Si$_3$NbHf$_2$N$_6$ (space group P3m1, no. 156) was studied in DFT (PBEsol), where its density of electronic states g(E) within roughly 0.4 eV on either side of the Fermi level equals 0.225 states/eV per atom. In$_5$AlN$_3$As$_3$ (space group P3m1, no. 156) (strained +1.5% in shear between [0001] and [11$\bar{2}$0]) was studied in DFT (r2SCAN), where its density of electronic states g(E) within roughly 0.4 eV on either side of the Fermi level equals 0.078 states/eV per atom, its strain energy per atom equals 0.402 meV atom⁻¹ and its shear stress equals 0.415 GPa. Within r2SCAN-L, Ge$_3$Si$_2$C (space group P3m1, no. 156) is found to have a density of electronic states g(E) within roughly 0.4 eV on either side of the Fermi level of 0.112 states/eV per atom. AgMnSnSe$_4$ (space group Imma, no. 74) was studied in MVS, where its density of electronic states g(E) within roughly 0.4 eV on either side of the Fermi level equals 0.290 states/eV per atom, its DOS spin polarization near E$_F$ equals 58.51 % and its maximum local spin moment equals 3.927 μB. Ti$_3$ZrBi$_2$P$_2$ (space group P$\bar{3}$m1, no. 164) (P3m1 configuration, 4% heteroatomic pairs) was studied in r2SCAN-L (remark: doubtful: a label or description may not fit the structure that was computed), where its density of electronic states g(E) within roughly 0.4 eV on either side of the Fermi level equals 0.523 states/eV per atom. LaNi$_7$O$_{12}$ (space group Im$\bar{3}$, no. 204) (under 3 GPa pressure) was studied in DFT (PBEsol), where its density of electronic states g(E) within roughly 0.4 eV on either side of the Fermi level equals 0.680 states/eV per atom, its DOS spin polarization near E$_F$ equals -19.76 % and its maximum local spin moment equals 0.444 μB. Within hybrid DFT (HSE06), Ba$_6$NiAu (space group P$\bar{3}$1c, no. 163) (strained +0.75% in shear between [1$\bar{1}$00] and [0001]) is found to have a density of electronic states g(E) within roughly 0.4 eV on either side of the Fermi level of 0.762 states/eV per atom, a strain energy per atom of 0.064 meV atom⁻¹ and a shear stress of 0.055 GPa. ZrRuSi (space group Pnma, no. 62) (+1.2% uniaxial strain parallel to [001]) was studied in r2SCAN+SOC, where its density of electronic states g(E) within roughly 0.4 eV on either side of the Fermi level equals 0.446 states/eV per atom. Within MS0, 4Hb-TaSe2 (space group P63/mmc) (-2.4% uniaxial strain along [11-20]) is found to have a density of electronic states g(E) within roughly 0.4 eV on either side of the Fermi level of 0.521 states/eV per atom. MnOs$_6$Al$_5$ (space group Cmmm, no. 65) was studied in AM05, where its density of electronic states g(E) within roughly 0.4 eV on either side of the Fermi level equals 0.599 states/eV per atom, its DOS spin polarization near E$_F$ equals 6.86 % and its maximum local spin moment equals 2.343 μB. Within DFT (LDA), CaCu$_2$O$_3$ (space group Pmmn, no. 59) (-1.5% uniaxial strain parallel to [100]) is found to have a density of electronic states g(E) within roughly 0.4 eV on either side of the Fermi level of 0.287 states/eV per atom. Y4Pt4GaSn (space group P4/mnc) was studied in DFT (PBEsol), where its density of electronic states g(E) within roughly 0.4 eV on either side of the Fermi level equals 0.558 states/eV per atom and its total energy with respect to the P4/m-ordered phase equals -3.036 meV atom⁻¹. Within DFT (LDA), Ir3Ge7-type Mo$_3$Sb$_7$ (+1% uniaxial strain parallel to [001]) is found to have a density of electronic states g(E) within roughly 0.4 eV on either side of the Fermi level of 0.831 states/eV per atom. Sr$_6$CTeCl$_6$ (space group P4/mmm, no. 123) (with the lattice vectors of Ca$_6$CTeCl$_6$) was studied in DFT (PBEsol), where its density of electronic states g(E) within roughly 0.4 eV on either side of the Fermi level equals 0.275 states/eV per atom. Within optB88-vdW, VTi2Si3C6 (space group P3m1) (-1% uniaxial strain along [11-20]) is found to have a density of electronic states g(E) within roughly 0.4 eV on either side of the Fermi level of 0.303 states/eV per atom. Within r2SCAN+rVV10, Cs2NiRhS4 (space group P2/c) (-3% uniaxial strain along [010], other dimensions held) is found to have a density of electronic states g(E) within roughly 0.4 eV on either side of the Fermi level of 0.295 states/eV per atom, a DOS spin polarization near E$_F$ of 94.11 % and a maximum local spin moment of 0.941 μB. L10 NiFe (space group P4/mmm, no. 123) (+3% uniaxial strain parallel to [100]) was studied in DFT (r2SCAN) (remark: not the ground state), where its density of electronic states g(E) within roughly 0.4 eV on either side of the Fermi level equals 0.879 states/eV per atom, its DOS spin polarization near E$_F$ equals 7.00 % and its maximum local spin moment equals 2.976 μB. In the lab, unstrained Fe0.5Ni0.5 (alloy, Fm-3m) shows an ordered moment of 2.6 μB (for Fe, neutron diffraction and magnetometry). TaMo$_{15}$ (space group Pm$\bar{3}$m, no. 221) was studied in DFT (r2SCAN), where its density of electronic states g(E) within roughly 0.4 eV on either side of the Fermi level equals 0.565 states/eV per atom, its G$_{VRH}$ equals 126.7 GPa, its isotropic Young's modulus in the Voigt–Reuss–Hill (VRH) scheme equals 328.7 GPa, its elastic stiffness coefficient c$_{11}$ equals 482.7 GPa, its elastic stiffness coefficient c$_{12}$ equals 164.3 GPa and its Poisson's ratio (Hill) equals 0.297. TaNb5C3Se6 (space group Cm) was studied in BEEF-vdW, where its density of electronic states g(E) within roughly 0.4 eV on either side of the Fermi level equals 0.252 states/eV per atom. TaW$_3$Se$_8$ (space group P$\bar{6}$m2, no. 187) was studied in rev-vdW-DF2, where its density of electronic states g(E) within roughly 0.4 eV on either side of the Fermi level equals 0.227 states/eV per atom. Fe$_4$CoSe$_8$ (space group C2/m, no. 12) was studied in DFT (PBEsol), where its density of electronic states g(E) within roughly 0.4 eV on either side of the Fermi level equals 0.810 states/eV per atom, its DOS spin polarization near E$_F$ equals 5.20 % and its maximum local spin moment equals 1.126 μB. Within DFT (r2SCAN), Pb2CdSnTe4 (space group Imma) (Imma order with 46% unlike pairs) (remark: doubtful) is found to have a density of electronic states g(E) within roughly 0.4 eV on either side of the Fermi level of 0.094 states/eV per atom. LiAgCu$_4$Ga$_2$S$_8$ (space group Amm2, no. 38) was studied in DFT (LDA), where its density of electronic states g(E) within roughly 0.4 eV on either side of the Fermi level equals 0.636 states/eV per atom. Within DFT (r2SCAN), Y4In2O (space group P21/m) (+2% biaxial strain in the (001) plane) is found to have a density of electronic states g(E) within roughly 0.4 eV on either side of the Fermi level of 0.530 states/eV per atom, a strain energy per atom of 5.073 meV atom⁻¹ and a half-trace of the in-plane stress tensor (compression negative) of 1.487 GPa.